[revTPSS] Ge2SbPTe6 (space group Pm) (remark: doubtful: it includes the strain energy of another functional's geometry): enthalpy of mixing ΔH_mix from the P21/m end members GeSbTe3 and GePTe3 = 12.55 meV per atom